Calculated properties

Calculations on interstitial O near the interface of amorphous HfO2 on amorphous InGaZnO4 (0.7 Å into the amorphous InGaZnO4 from interface 1, bonded to 1 In + 1 O at charge +1, bonded to 1 Ga + 1 In + 1 Zn at charge -2) with HISS (remark: one site in one model; a metastable level in HSE06; includes a wider rearrangement of the stack; the defect moves or rebonds away from this site; not converged with the cell's size; its depth differs with its charge; the same calculation in HSE06 missed its lab check) yield a transition level above valence band of amorphous InGaZnO4 (-1/-2) of 2.32 eV. With TASK, we obtain for oxygen vacancy with incorporated nitrogen near the interface between amorphous Al2O3 and the amorphous InGaZnO4 beneath it (d_int = 2.4 Å (in a-InGaZnO4, from interface #1)) (remark: one site in one model; includes a wider rearrangement of the stack; the same calculation in HSE06 missed its lab check) a transition level above valence band of amorphous InGaZnO4 (+5/-1) of 1.13 eV. Calculations on the oxygen vacancy complexed with NH in the vicinity of the SiO2/InGaZnO4 interface (both amorphous, model 2) (d_int = 1.3 Å (in a-InGaZnO4, from interface #2)) with HISS (remark: one site in one model; one charge is only metastable; the glass itself may hold the carrier; the passivant doesn't stay bonded at the defect; the defect moves or rebonds away from this site; a nearby site is lower; a lower state of another sort isn't counted; includes a wider rearrangement of the stack; an unsure charge correction; the same calculation in HSE06 missed its lab check) yield a transition level above valence band of amorphous InGaZnO4 (+4/+3) of 3.97 eV.